First-principles data

Calculations on an O vacancy near the amorphous Al₂O₃/β-Ga₂O₃(2̄01) interface (3.1 Å into the β-Ga2O3 from interface 2, at a site bonded to 3 Ga) with HSE06 (remark: one site in one model; shallow levels aren't counted) yield a stable charge with the Fermi level at the VBM of β-Ga2O3 of 2 e and a stable charge with the Fermi level at the CBM of β-Ga2O3 of 0.00 e.